DFT results

Si2CN4 (space group Aea2), cadmium at the carbon position | HSE | distance from the Cd atom to its nearest neighbour, N (charge +4) 2.20 Å | displacement of the Cd atom from the lattice site (charge +4) 2.74 Å | distance from the Cd atom to its nearest neighbour, N (charge +3) 2.30 Å | displacement of the Cd atom from the lattice site (charge +3) 2.47 Å | distance from the Cd atom to its nearest neighbour, N (charge +2) 2.27 Å | displacement of the Cd atom from the lattice site (charge +2) 1.83 Å